Computed values

HSE06 predicts that KLaSe2 [P63/mmc] has a calculated smallest direct gap of 3.402 eV and a directionally averaged hole effective mass (harmonic mean) of 1.055 mₑ.